(101)-oriented Al5RhRu4 surface (space group P4/mmm), 8.7 Å thick | PET-OMAD-S (machine-learned potential) | surface energy: 2.63 J/m²
BaMnF4 (barium manganese tetrafluoride) (space group Cmc2_1), (010) surface plane, 7.5 Å thick | DFT (PBEsol) (remark: not the ground state) | surface energy: 0.30 J/m²
(11-20)-oriented AsIn4P3 surface (space group R3m), 8.4 Å thick | DFT (r2SCAN) | surface energy: 0.66 J/m²
(10-10)-oriented Al3Ca2Pd surface (space group P6_3/mmc), 9.7 Å thick | HSE03 (remark: doubtful: it includes the strain energy of another functional's geometry) | surface energy: 0.85 J/m²
(100)-oriented AuNb surface (space group Cmme), 3.6 Å thick | DFT (r2SCAN) | surface energy: 1.83 J/m²
(100)-oriented AuInSr surface (space group Pnma), 3.8 Å thick | HSE12s (remark: doubtful: it includes the strain energy of another functional's geometry) | surface energy: 0.77 J/m²
(010)-oriented ClN2Sr2 surface (space group C2/c), 4.1 Å thick | DFT (PBEsol) | surface energy: 0.72 J/m²
MoSi3C4 (space group Cm), (010) surface, 6.1 Å film | hybrid DFT (HSE06) (remark: doubtful: it includes the strain energy of another functional's geometry) | surface energy: 2.18 J/m²
Pb3Sn3S2Se4 (space group P-3m1), (10-10) surface, 3.6 Å film | DFT (r2SCAN) | surface energy: 0.42 J/m²
(100)-oriented FrHgLiSe2 surface (space group I-4m2), 4.4 Å thick | DFT (r2SCAN) | surface energy: 0.29 J/m²
PtCu2 (space group I41/amd), (001) surface, 5.6 Å film | DFT (r2SCAN) | surface energy: 1.90 J/m²
(100)-oriented Al5Co2Ni surface (space group I4mm), 9.9 Å thick | hybrid DFT (HSE06) (remark: doubtful: it includes the strain energy of another functional's geometry) | surface energy: 1.47 J/m²
(11-20)-oriented CoCu2Ni surface (space group R3m), 3.7 Å thick | EAM (force field) | surface energy: 1.97 J/m²
(11-20)-oriented Ag2Al4CuIr surface (space group P3m1), 10.5 Å thick | DFT (PBEsol) (remark: doubtful: the cells may differ in a second way, such as a distortion that only some of them made, so their differences needn't come from the stated change) | surface energy: 1.44 J/m²
(110)-oriented Cl3FrTl surface (space group Fm-3m), 15.6 Å thick | hybrid DFT (HSE06) | surface energy: 0.11 J/m²
(010)-oriented Al6Cu5Rh surface (space group Cmmm), 6.3 Å thick | hybrid DFT (HSE06) (remark: doubtful: it includes the strain energy of another functional's geometry) | surface energy: 1.15 J/m²
(100)-oriented Cu2La2O5 surface (space group C2/m), 6.1 Å thick | OFR2 (remark: doubtful: it includes the strain energy of another functional's geometry) | surface energy: 0.64 J/m²
(001)-oriented GeMn2 surface (space group I4/mmm), 12.3 Å thick | PET-OMat-S (machine-learned potential) | surface energy: 0.80 J/m²
(10-10)-oriented Al4Fe7Ga surface (space group P-3m1), 7.0 Å thick | DFT (PBEsol) (remark: doubtful: the cells may differ in a second way, such as a distortion that only some of them made, so their differences needn't come from the stated change) | surface energy: 2.31 J/m²
YNi2B2C (space group I4/mmm), (100) surface, 3.5 Å film | DFT (r2SCAN) | surface energy: 2.29 J/m²
KLaSSe (space group R3m), (11-20) surface, 10.8 Å film | GAM (remark: doubtful: it includes the strain energy of another functional's geometry) | surface energy: 0.57 J/m²
(100)-oriented IrLaSn3 surface (space group I4mm), 4.8 Å thick | optB88-vdW (remark: doubtful: it includes the strain energy of another functional's geometry) | surface energy: 0.69 J/m²
(110)-oriented As2GaIn surface (space group Amm2), 8.7 Å thick | DFT (r2SCAN) (remark: doubtful: it includes the strain energy of another functional's geometry) | surface energy: 0.36 J/m²
(10-10)-oriented CuHfZn surface (space group P-62m), 17.5 Å thick | vdW-DF3-opt2 (remark: doubtful: it includes the strain energy of another functional's geometry) | surface energy: 2.37 J/m²
RuFe2Al3 (space group P4/mmm), (110) surface, 4.1 Å film | hybrid DFT (HSE06) (remark: doubtful: it includes the strain energy of another functional's geometry) | surface energy: 1.56 J/m²
(100)-oriented SbY2 surface (space group I4/mmm), 8.7 Å thick | DFT (PBEsol) | surface energy: 1.08 J/m²
(001)-oriented GaNb surface (space group I4_1/amd), 14.8 Å thick | r²SCAN+SOC (remark: doubtful: it includes the strain energy of another functional's geometry) | surface energy: 2.31 J/m²
(100)-oriented Nb6RhW surface (space group I4/mmm), 11.4 Å thick | r²SCAN+SOC (remark: doubtful: it includes the strain energy of another functional's geometry) | surface energy: 2.51 J/m²
(001)-oriented RbSb surface (space group P2_12_12_1), 19.1 Å thick | DFT (PBEsol) | surface energy: 0.16 J/m²
Hf2ZrN (space group Pnna), (110) surface, 9.4 Å film | PET-MAD-S 1.6 (machine-learned potential) | surface energy: 2.21 J/m²
(001)-oriented Al2As2GaP surface (space group Immm), 17.0 Å thick | optB88-vdW (remark: doubtful: it includes the strain energy of another functional's geometry) | surface energy: 0.79 J/m²
(101)-oriented Br2Cl4PdTl2 surface (space group I4/mmm), 11.3 Å thick | hybrid DFT (HSE06) | surface energy: 0.04 J/m²